Crystal & System & Method & Remark & Transition level above valence band of 4H-SiC (-1/-2) [eV] \\
\hline
near-interfacial C_i defect in the SiO2-on-4H-SiC(1-100) structure & 1.0 Å into the amorphous SiO2 from interface 2, bonded to 1 C + 1 O at charge +2, bonded to 1 C + 1 O + 1 Si at charge -2 & TASK & one site in one model; one charge is only metastable; not converged with the cell's size; the same calculation in HSE06 missed its lab check & 3.83 \\